1. PoO2 in #225: DFT-r2SCAN magnetic moment 0.00 μB/atom
2. theta-Al2O3: diffusion Monte Carlo on cohesion (with LDA's fixed nodes, against r2SCAN+rVV10) correction by diffusion Monte Carlo to the cohesive energy -0.15 eV per atom
3. AgV2O6 in P-1: DFT-HSE06 (remark: the magnetic order is undecided) magnetic moment 0.11 μB/atom
4. SrCa2P2 in P-3m1: DFT-HSE06 computed least direct gap 2.74 eV
5. Sc2NbNi9(1 1 3) surface in #123: DFT-r2SCAN surface energy 2.20 J/m2
6. tetragonal Fe2B in I4/mcm: DFT-r2SCAN formation energy -0.25 eV/atom [measured: formation enthalpy = -17 kcal/mol (298 K)]
7. CdZn2O3 in #36: DFT-HSE06 computed band gap 1.87 eV
8. Rb2LiSb in #63: DFT-HSE06 computed band gap 1.38 eV